DFT results

According to ωB97M-V//r²SCAN+rVV10, the reaction O-In(acac)2* + H2O → O-In(OH)(acac)* + Hacac (co-reactant's ligand exchange; following O-H* + In(acac)3 → O-In(acac)2* + Hacac; the grafted In is bonded to two O of the surface) on a-InGaZnO$_{4}$ with 6.9 OH/nm² (1.16 nm² cell) (remark: r2SCAN+rVV10 missed its lab check on barriers; a higher saddle may lie on the way; one patch of a glass that a learned potential made; the path ends above the lowest product, and the step's own rise may be far lower) has a max(E$_{j}$ − E$_{i}$) over all states i and later states j of the reaction path, including the desorbed state of 2.25 eV.